DFT results

InTe, sheet; HSE06@PBE; E_vac − E_VBM 5.76 eV
SrPd₂Ge₂ (I4/mmm), at 8 GPa; r²SCAN; mean atomic volume 18.5 Å3/atom
TiNbCo₄Al₂ (P4̄m2), +1% biaxial strain in the (001) plane; GGA-PBE; (001) out-of-plane strain -1.083 %
In₂NP (R3̄m); DFT-LDA; formation enthalpy 0.13 eV per atom